Simulation summary

| crystal | symmetry | method | E_form [eV per atom] |
|---|---|---|---|
| In₂Ga₃As₃Sb₂ | R3m, rhombohedral | PET-OMat-S (machine-learned potential) | -0.2 |
| NaTiO₃ | P4mm, tetragonal | r2SCAN meta-GGA | -2.4 |